First-principles data

amorphous SiO$_{2}$ with a methylated surface, used as a model of SiOCH, having 2.8 Si-CH$_{3}$ and 1.4 OH per square nanometer, tricarbonyl(1,3-cyclohexadiene)ruthenium adsorbed, 1.45 nm² cell by ωB97M-V//r2SCAN+rVV10 (remark: not checked against measurements; one patch of a glass that a learned potential made; the slab may have a lower form) → molecular adsorption energy (negative if bound) -0.70 eV